PBE0-D3(BJ)/SMD//B3LYP-D4 run on aqueous Si-Br scission on post-halogen-etch Si (SiH(SiH₃)₂-Br cluster) with F⁻ as the attacking species, associative pathway, 3 additional explicit waters, etchant concentration 1 mol/L (remark: this method missed its lab check; rough, as its top isn't a saddle) finished: Gibbs free energy barrier at 25 °C (largest rise from the reactants or any preceding minimum) = 37.0 kJ/mol, base-10 logarithm of the per-bond Eyring rate in s⁻¹ at 25 °C and an etchant concentration of 1 mol L⁻¹ = 6.3
transition-state theory on optB88-vdW//r²SCAN+rVV10 run on clean (110) facet of W, reaction PhSH → SPh* + H* (by S-H scission; PhSH = benzenethiol), A = 1.13 nm², P = 10 Pa (remark: r2SCAN+rVV10 missed its lab check on sticking probabilities; an upper limit; no saddle was found) finished: log10 of the reactive sticking coefficient at 250 °C = 0.0
ωB97M-V/SMD//B3LYP-D4 run on the first transition state in the aqueous oxidation of the Si-Si bond of Si(OH)3-SiH3 (a cluster model of silicon) by H2O2, 6 further explicit waters, etchant at 1 mol/L, multistep oxidation; at this point: Si-O forms and H transfer finished: WBI of the Si–Si bond to the leaving group = 0.86, IAO atomic charge at the Si centre = 1.51 e, IAO atomic charge on the departing Si atom = 0.28 e, Wiberg bond index (WBI) for the incipient Si–O bond = 0.33
r²SCAN+rVV10//rev-vdW-DF2 run on reaction Rh(CH3CH(CH2)CH3)F* → Rh(CH3CH(CH2)CH3)* + F* on Al/Rh-terminated RhAl(110) (remark: this method puts whole depositions too far uphill) finished: reaction energy relative to isolated adsorbed species, without coadsorbate interactions = -0.22 eV
HSE06 on r²SCAN+rVV10 geometries run on H on the O sublattice at the 180° domain boundary on (010) in polar orthorhombic HfO₂ (Pca2_1, No. 29), tetragonal mode in antiphase across the wall, in-register polar layers (Pbca-like), +1 charge state, defect position (0.25, 0.75, 0.25) in nonpolar parent cell units, O site of coordination number 3, one defect every 53 Å² of wall, wall motion via oxygen crossing the cation layer (remark: not checked against measurements) finished: intrinsic domain-wall motion barrier (no defect) for the same wall area = 0.930 eV
r²SCAN+rVV10 run on clean strained-Si (001) surface (2×1, −3.0% in-plane strain), reaction 2 P (top layer) → P2(g) + a dimer vacancy (desorption of a group V dimer) at the two atoms of one dimer (bare P and bare P), in-plane supercell area 2.22 nm² finished: zero-point energy correction to the reaction energy to the separated products = -0.11 eV
r²SCAN+rVV10 run on Ce-doped antipolar orthorhombic Pbca HfO₂ with 3.12% of the cation sites occupied by Ce, unstressed, disorder represented by a single Hf₃₁CeO₆₄ quasirandom cell finished: Ce effective coordination number = 6.8, average bond length lav of Ce = 2.258 Å, Hf effective coordination number = 6.9, average bond length lav of Hf = 2.135 Å, O effective coordination number = 3.4, average bond length lav of O = 2.136 Å
harmonic transition-state theory on r²SCAN+rVV10//rev-vdW-DF2 run on Ru(C₂H₅)Cl(CO)₃* dissociation to Ru(C₂H₄)Cl(CO)₃* + H* at the (0001) surface of ruthenium (remark: the same calculation in rev-vdW-DF2 missed its lab check on barriers; a ligand is bound by another atom than usual; further bonds break past the saddle) finished: log10 of the forward rate constant in s⁻¹ at 200 °C = 3.6, log10 of the forward rate constant in s⁻¹ at 300 °C = 5.2, log10 of the forward rate constant in s⁻¹ at 400 °C = 6.3, common logarithm of the rate constant of the back reaction in s⁻¹ per site, at 300 °C and unit coverages = -1.6